| Compound | Functional | Remark | Result |
|---|---|---|---|
| Zr0.8Ga0.2O1.63N0.18 on 4H-SiC | r²SCAN with hybrid band edges | a learned potential made the glass | valence band discontinuity (barrier for holes from 4H-SiC into Zr0.8Ga0.2O1.63N0.18) 1.27 eV |
| amorphous Al0.8Mg0.2O1.4 on GaN | r²SCAN with hybrid band edges | a learned potential made the glass | valence band discontinuity (barrier for holes from GaN into Al0.8Mg0.2O1.4) 1.39 eV |
| Y3Bi on top of ZrO2 | r²SCAN with HSE06 band edges | a learned potential made the glass; doubtful | Schottky barrier Φp 4.36 eV |
| Nb on top of SiO2 | r²SCAN with HSE06 band edges | a learned potential made the glass; doubtful | Schottky barrier Φp 5.26 eV |
| Ru2Si(100)/Bi2Se3(0001) | r²SCAN+rVV10 with HSE06 band edges | this method failed a lab check: a barrier's change between two metals on one substrate | Schottky barrier Φp 0.965 eV |
| TiSi on amorphous Al2O3 | r²SCAN with HSE06 band edges | a learned potential made the glass; doubtful | Schottky barrier Φp 4.51 eV |
| Ni3Zn on amorphous ZrO2 | r²SCAN with HSE06 band edges | a learned potential made the glass; doubtful | Schottky barrier Φp 3.61 eV |
| Al3Ni on amorphous ZrO2 | r²SCAN with HSE06 band edges | a learned potential made the glass; doubtful | Schottky barrier Φp 4.25 eV |